Calculated properties

DFT (r2SCAN) run on Ir3La8 (space group R-3, #148) finished: shortest La–Ir distance = 2.88 angstrom
DFT (r2SCAN) run on La6Mg23Se (space group Fm-3m) finished: smallest magnesium–magnesium separation d_min = 2.99 angstrom, shortest La–Se distance = 3.05 angstrom
DFT (r2SCAN) run on In5La4 (space group P6_3/mcm, #193) finished: shortest La–In distance = 3.17 angstrom, smallest indium–indium separation d_min = 3.37 angstrom, smallest lanthanum–lanthanum separation d_min = 3.37 angstrom
r²SCAN+U run on RhCoLa2O6 (space group C2/m, #12) finished: shortest Rh–O distance = 1.98 angstrom, shortest Co–O distance = 2.05 angstrom, shortest La–O distance = 2.35 angstrom
DFT (r2SCAN) run on MoCoNi3 (space group Cm) finished: shortest Co–Ni distance = 2.46 angstrom, smallest nickel–nickel separation d_min = 2.50 angstrom, shortest Mo–Ni distance = 2.51 angstrom
r²SCAN+rVV10 run on C8H6O4S2W (space group P-1) finished: shortest H–C distance = 1.09 angstrom, shortest C–O distance = 1.14 angstrom, smallest carbon–carbon separation d_min = 1.36 angstrom, shortest C–S distance = 1.73 angstrom, shortest W–C distance = 2.02 angstrom
r²SCAN+U+rVV10 run on Mn2CdCl6 (space group C2/m, #12) finished: shortest Mn–Cl distance = 2.54 angstrom, shortest Cd–Cl distance = 2.62 angstrom
r²SCAN+rVV10 run on UPa3Cs4S12 (space group Im-3m, #229) finished: shortest U–S distance = 2.62 angstrom, shortest Pa–S distance = 2.63 angstrom, shortest Cs–S distance = 3.72 angstrom
DFT (r2SCAN) run on Cu2LiAsSe4 (space group I-42m, #121) finished: shortest As–Se distance = 2.39 angstrom, shortest Cu–Se distance = 2.39 angstrom, shortest Li–Se distance = 2.57 angstrom
r²SCAN+rVV10 run on YbTc2O8 (space group P-3m1) finished: shortest Tc–O distance = 1.69 angstrom, shortest Yb–O distance = 2.25 angstrom
r²SCAN+U+rVV10 run on VKBr4 (space group P-1, #2) finished: shortest V–Br distance = 2.51 angstrom, shortest K–Br distance = 3.24 angstrom
DFT (r2SCAN) run on Ni3Pd12Cu (space group P4/mmm) finished: shortest Ni–Pd distance = 2.70 angstrom, smallest palladium–palladium separation d_min = 2.70 angstrom, shortest Pd–Cu distance = 2.71 angstrom
r²SCAN+rVV10 run on In5Te6 (space group C2/m, #12) finished: shortest In–Te distance = 2.98 angstrom
DFT (r2SCAN) run on Al2Cu2Pd2TiHf (space group P-4m2, #115) finished: shortest Cu–Al distance = 2.63 angstrom, shortest Ti–Cu distance = 2.63 angstrom, shortest Pd–Al distance = 2.64 angstrom, shortest Ti–Pd distance = 2.64 angstrom, shortest Hf–Pd distance = 2.72 angstrom
DFT (r2SCAN) run on SnMgCe (space group Pnma, #62) finished: shortest Mg–Sn distance = 2.91 angstrom, shortest Ce–Sn distance = 3.33 angstrom
r²SCAN+U run on PuZn2CsBr8 (space group R-3, #148) finished: shortest Zn–Br distance = 2.32 angstrom, shortest Pu–Br distance = 2.90 angstrom, shortest Cs–Br distance = 3.97 angstrom